(101) face of alpha-cristobalite SiO₂ with 2.4 O-bound trimethylsilyl groups and 2.4 OH groups per square nanometre, C atom (in a molecule with no bond to the surface; bonded to 3 H and C) of intact adsorbed BuOH, coverage 0.61 per nm² / r²SCAN ΔSCF on r²SCAN+rVV10 geometries (remark: not checked against measurements; one of several forms of this termination) / core-level C 1s binding-energy shift (relative to C bonded to 3 H and C in gaseous BuOH) -0.76 eV / initial-state part of the C 1s shift (relative to C bonded to 3 H and C in gaseous BuOH) 0.00 eV / final-state (screening) part of the C 1s shift (relative to C bonded to 3 H and C in gaseous BuOH) -0.76 eV
fluorinated wurtzite ZnO(10-10), with 11.9 F per nm², C atom (bonded to 2 H, C and S) of intact adsorbed EtSH, coverage 0.75 per nm² / r²SCAN ΔSCF on r²SCAN+rVV10 geometries (remark: not checked against measurements; the surface is metastable, as it has a lower form; a bond of the surface opens) / C 1s binding energy shift referenced to C bonded to 2 H, C and S in gaseous ethanethiol 0.80 eV / initial-state part of the C 1s shift (relative to C bonded to 2 H, C and S in gaseous EtSH) 1.90 eV / final-state (screening) part of the C 1s shift (relative to C bonded to 2 H, C and S in gaseous EtSH) -1.10 eV
hydroxylated monoclinic HfO2(-111), with 2.3 terminal OH and 2.3 bridging OH per nm², C atom (bonded to 3 H and C; one of 4 alike) of intact adsorbed SiH3(NiPr2), coverage 0.76 per nm² / PBEsol ΔSCF on r²SCAN+rVV10 geometries (remark: not checked against measurements) / ΔEB(C 1s) relative to C coordinated by 3 H and one C in SiH₃(NiPr₂) gas -0.79 eV
bare monoclinic ZrO2(-111), C atom (bonded to 3 H and N; one of 2 alike) of intact adsorbed HNMe2, coverage 0.75 per nm² / PBEsol ΔSCF on r²SCAN+rVV10 geometries (remark: not checked against measurements) / ΔBE C 1s vs. HNMe2(g), C bonded to 3 H and N -0.24 eV
hydroxylated anatase TiO2(001), with 4.7 terminal OH per nm², C atom (in C6H18N3O3Ti; bonded to 2 H, N and O) of the adsorbed product of the step O-Ti(NMe2)3* + O3 → O-Ti(NMe2)2(NMeCH2-OOOH)* (earlier: Ti(NMe2)4 binds at O-H and loses NMe2 as HNMe2), coverage 0.78 per nm² / r²SCAN ΔSCF on r²SCAN+rVV10 geometries (remark: not checked against measurements; the real surface's full reconstruction is left out; the product may have lower forms) / ΔBE(C 1s) referenced to C with 3 H neighbors and one N neighbor in gaseous Ti(NMe2)4, 8-atom average 1.25 eV / initial-state part of the C 1s shift (relative to C bonded to 3 H and N in gaseous Ti(NMe2)4, a mean over 8 such atoms) 2.57 eV / final-state (screening) part of the C 1s shift (relative to C bonded to 3 H and N in gaseous Ti(NMe2)4, a mean over 8 such atoms) -1.32 eV
Si(100)-(2×1), with one NH2 and one H on each dimer, and every NH2 on the same side of the row, C atom (bonded to H, O and 2 C) of intact adsorbed AlMe2(OiPr), coverage 0.85 per nm² / r²SCAN ΔSCF on r²SCAN+rVV10 geometries (remark: not checked against measurements) / C 1s core-level shift (CLS) referenced to the C atom with H, O and 2 C neighbors in gas-phase Al(CH3)2(OiPr) -1.83 eV / initial-state part of the C 1s shift (relative to C bonded to H, O and 2 C in gaseous AlMe2(OiPr)) -0.53 eV / ΔBE_fs(C 1s) relative to C bonded to H, O and 2 C in gas-phase AlMe2(OiPr) -1.30 eV
hydroxylated hexagonal La₂O₃(0001) surface at a coverage of 10.0 OH nm⁻², C atom (in C8H20N2OTa; bonded to N and 3 C) of the adsorbed product of the step O-Ta(NtBu)(NEt2)2* + H2O → O-Ta(NtBu)(NEt2)(OH)* + HNEt2 (earlier: Ta(NtBu)(NEt2)3 binds at O-H and loses NEt2 as HNEt2), coverage 0.83 per nm² / PBEsol ΔSCF on r²SCAN+rVV10 geometries (remark: not checked against measurements; one of several forms of this termination; the surface is metastable, as it has a lower form; the product may have lower forms; a little less sure, as it converged slowly) / core-level C 1s binding-energy shift (relative to C bonded to N and 3 C in gaseous Ta(NtBu)(NEt2)3) -1.37 eV
bare Ru(0001) slab, C atom (bonded to 3 H and C; one of 3 alike) of intact adsorbed (2,4-dimethylpentadienyl)(ethylcyclopentadienyl)ruthenium, coverage 0.99 per nm² / r²SCAN ΔSCF on r²SCAN+rVV10 geometries (remark: not checked against measurements; partly dissociated, with a bond stretched by over 18%) / core-level C 1s binding-energy shift (relative to C bonded to 3 H and C in gaseous Ru(EtCp)(dmpd), C-C 1.50 Å, after adding the adsorbate-free surface's work function) -0.16 eV / initial-state part of the C 1s shift (relative to C bonded to 3 H and C in gaseous Ru(EtCp)(dmpd), C-C 1.50 Å, after adding the adsorbate-free surface's work function) 1.72 eV / final-state (screening) part of the C 1s shift (relative to C bonded to 3 H and C in gaseous Ru(EtCp)(dmpd), C-C 1.50 Å, after adding the adsorbate-free surface's work function) -1.88 eV
bare Mo(110) slab, C atom (bonded to 3 H, and to 3 Mo of the surface) of intact adsorbed CH3, coverage 0.89 per nm² / r²SCAN ΔSCF on r²SCAN+rVV10 geometries (remark: not checked against measurements) / XPS chemical shift of C 1s vs. C bonded to 4 H in CH₄(g) (adsorbate-free surface work function added) -2.03 eV / C 1s binding-energy shift excluding final-state relaxation, with the pre-adsorption surface work function added (reference: C bonded to 4 H in gas-phase CH₄) 2.07 eV / final-state (FS) term of the C 1s CLS (ref. C bound to 4 H in CH₄ gas, adsorbate-free surface WF added) -4.10 eV